Simulation summary

YbRhF6 in Fm-3m
functional: r2SCAN
opposite-spin valence band edge below the VBM: 0.04 eV
opposite-spin conduction band edge above the CBM: 2.22 eV

Fr3CrF6 in Fm-3m
functional: r2SCAN+U
mean Bader charge on francium atoms: 0.93 e
mean Bader charge on chromium atoms: 2.05 e
mean Bader charge on fluorine atoms: -0.81 e

Rh6Sn3B2Bi2 in P-62m
functional: r2SCAN
shear modulus: 61.1 GPa
modulus of elasticity in tension: 162 GPa
Poisson's ratio: 0.32
ρ_calc: 10.7 g/cm^3
bulk modulus: 151 GPa
universal anisotropy: 0.29

BaGa7 in C2/m
functional: r2SCAN
remark: elastically unstable
elastic modulus c46: -4.4 GPa

Sr2NiPaO6 in C2/m
functional: r2SCAN+U
hull distance: 53 meV/atom
ρ_calc: 6.85 g/cm^3
formation energy per atom including spin-orbit coupling: -2.961 eV per atom

Ba2VO4 in P21/c
functional: r2SCAN+U
valence-band separation Ev1 − Ev2 within the VBM spin channel: 0.00 eV

Cs2Hg2SnBr4 in I4/mmm
functional: r2SCAN+rVV10
reflectivity (450 nm): 23 %
reflectivity (550 nm): 22 %
reflectivity (633 nm): 34 %
reflectivity (650 nm): 40 %

CaMgAmNbO6 in Pc
functional: r2SCAN
magnetization: 0.58 T

zinc thioaluminate in Fd-3m
functional: r2SCAN
mean Bader charge on zinc atoms: 0.99 e
mean Bader charge on aluminum atoms: 2.38 e
mean Bader charge on sulfur atoms: -1.44 e

Sc2ZnIn3 in Fmmm
functional: r2SCAN
bare plasma frequency ωpl: 3.74 eV
Fermi velocity vF (rms): 4.92 ×10⁵ m/s
resistivity–mean free path product (ρλ): 18.4 ×10⁻¹⁶ Ω m²
ωp,min: 3.71 eV
largest principal plasma frequency: 3.77 eV
resistivity × MFP along the best axis: 17.9 ×10⁻¹⁶ Ω m²

Zr4Zn3 in P6/mmm
functional: r2SCAN
DOS at the Fermi level: 0.87 per eV per atom

Ca6Mg5Ag in Cmmm
functional: r2SCAN
CIELAB lightness: 81
a* value: -1
yellowness (b*): 1
CIELAB chroma: 2